First-principles data

[DFT (LDA)] RuFeZn4 in Pmmm: net moment = 0.30 μB/atom
[DD-RSH-CAM] PdF2-type nickel fluoride, magnetic configuration: parallel: net moment = 0.67 μB/atom
[r2SCAN-L] CaIrO3-type ferric oxide, (010) plane strained biaxially by +2.4%: net moment = 1.87 μB/atom; vs experiment: unstrained Fe2O3 (γ (maghemite)): saturation moment per atom 0.478 μB
[r2SCAN+D3(BJ)] TiCaF5 in C2/c, monoclinic: net moment = 0.14 μB/atom
[BEEF-vdW] Ga3Ni12Ir in P4/mmm, tetragonal: net moment = 0.23 μB/atom
[hybrid DFT (HSE06)] Fe2Pr2O3Se2 in I4/mmm, tetragonal, (001) plane strained biaxially by -3%: net moment = 1.33 μB/atom
[SCAN+rVV10] CoPd2Hf in P4/mmm, tetragonal: net moment = 0.21 μB/atom
[DFT (PBEsol)] Ni4PtFe in Cmmm, orthorhombic, (100) plane strained biaxially by +1.5%: net moment = 0.97 μB/atom
[DFT (r2SCAN)] Cr3Al4 in I4/mmm: net moment = 0.29 μB/atom
[DFT (r2SCAN)] Fe2CaSi2 in I4/mmm, tetragonal, uniaxially strained by -3% along [001], zero transverse strain: net moment = 0.79 μB/atom
[vdW-DF-cx] Ga2NiCo2AuFe2 in P-4m2, tetragonal: net moment = 0.97 μB/atom
[hybrid DFT (HSE06)] PdPtCo2 in P4/mmm, tetragonal, uniaxial [001] strain of -0.5%: net moment = 1.23 μB/atom
[hybrid DFT (HSE06)] B2 FeCo, uniaxial [001] strain of -0.8%: net moment = 2.47 μB/atom; vs experiment: unstrained FeCo (Pm-3m): saturation moment per atom 2.5 μB (0 K)
[WC] gamma-manganese sulfide in P63mc, hexagonal, at p = 4.5 GPa (remark: not the ground state; doubtful: differences from other cells or methods may come from unequal k-meshes, smearings or other settings): net moment = 2.22 μB/atom
[rSCAN] Zn2CoIr in P4/mmm, tetragonal: net moment = 0.35 μB/atom
[DFT (r2SCAN)] Fe3Mn in P4/mmm, tetragonal: net moment = 1.91 μB/atom
[DFT (PBEsol)] GaCo4Mn3 in P4/mmm, tetragonal: net moment = 1.51 μB/atom
[MS-B86bl] ordered Ta0.75Nb0.25Co2Ga in Pm-3m, cubic, ferromagnetic: net moment = 0.50 μB/atom
[DFT (LDA)] Co2Ni2GeSi in P4mm, on the lattice of Pt2Ni2GeSi: net moment = 0.21 μB/atom
[DFT (PBEsol)] Ni2VZrGe4 in P4mm, tetragonal: net moment = 0.09 μB/atom
[DFT (r2SCAN)] NiPd4 in R-3m, rhombohedral, ferromagnetic (11-20) planes stacked antiferromagnetically: net moment = 0.00 μB/atom
[WC] B2 TiCu in Pm-3m, cubic (remark: doubtful): net moment = 0.43 μB/atom
[PBEsol+SOC] Ru2CoY2 in Immm, orthorhombic: net moment = 0.26 μB/atom
[r2SCAN+rVV10] HfMoTiO9 in P4mm, tetragonal: net moment = 0.33 μB/atom